P6_3mc ZnO with a substitutional Ce_Zn concentration of 8.8×10²⁰ cm⁻³ (2.08% of Zn sites), periodic array of neutral dopants, undoped r2SCAN lattice, site symmetry m, no SOC
functional: LAK on r2SCAN geometries
remark: not checked against measurements; another form is close in energy, and other methods may prefer it; the relaxation didn't fully converge
mean energy of the third-lowest majority-spin Ce f level in the conduction band (above the valence band edge): 4.62 eV
bottom of the third-lowest majority-spin Ce f level in the conduction band (above the valence band edge): 4.22 eV
top of the third-lowest majority-spin Ce f level in the conduction band (above the valence band edge): 4.77 eV
filling of the third-lowest majority-spin Ce f level in the conduction band: 0.0 %
share on Ce of the third-lowest majority-spin Ce f level in the conduction band: 85 %